Simulation summary

| formula | symmetry | method | result |
|---|---|---|---|
| RuNi2AgAl4 | P4/mmm | rev-vdW-DF2 | volume 13.3 Å³/atom |
| Cs2SrMg2S4 | #12 | HSE | calculated band gap 3.74 eV |